First-principles data

Within r2SCAN+rVV10, the band of the bend of OH bonded to Si (mixed with the umbrella of CH3 bonded to Si; the higher in wavenumber of 2 such; one mode per cell) at the reacting site after the step O-H* + SiMe2(NMe2)2 → O-SiMe2(NMe2)* + HNMe2 on OH-terminated α-cristobalite SiO$_2$(101) with 4.9 single Si-OH groups per nm² (1.6 nm² supercell) (remark: not checked against measurements; the product may have lower forms) is found to have an out-of-plane IR intensity per cell of 54 km/mol.
The ligand transfer F* + HCOOH → HCOO* + HF, which hands HCOO to a top Zr atom (originally bonded to 6 F) on β-ZrF$_4$ (100) facet (surface unit cell of 1.54 nm²) was studied in RPBE//r2SCAN+rVV10 (remark: r2SCAN+rVV10 missed its lab check on barriers; the product has a lower form; the saddle may be that of another motion), where its effective activation energy E$_a$,eff (largest uphill climb from any state to a later one, desorption included) equals 1.25 eV.
Within HSE06 on r2SCAN geometries, an O atom (bonded to 1 Ga and 2 Zn; 3.04 Å from the defect) at an O vacancy with one H 3.9 Å away (charge -1; as H on metal; the missing O was bonded to 2 Ga and 1 Zn; the metals nearest to the vacant site are Zn at 1.2 Å, Ga at 1.8 Å, Ga at 2.2 Å, Zn at 3.1 Å and Zn at 3.6 Å) in amorphous In-Ga-Zn-O (In:Ga:Zn = 1:3:2) (remark: such values missed their lab check; a learned potential made the glass; metals trap two of the electrons, and in HSE06 such forms are almost never as stable as charge +1; includes a lasting rearrangement of the glass) is found to have a ¹⁷O quadrupole coupling constant (C_Q) of 4.34 MHz.
Within r²SCAN, threefold-coordinated Si atom bonded to two N and one O, close to the Si$_4$O$_5$N$_2$/Si(001) interface (1.9 Å into the amorphous Si4O5N2 from interface 1, total charge 0, reaction: Si-F + H2O → Si-OH + HF) (remark: one path at one site in one model; not checked against measurements) is found to have an initial-state energy relative to the isolated neutral passivated site and gas-phase H$_2$O of -0.41 eV, a transition-state energy relative to the isolated neutral passivated site and gas-phase H$_2$O of 1.55 eV and a final-state energy relative to the isolated neutral passivated site and gas-phase H$_2$O of -0.12 eV.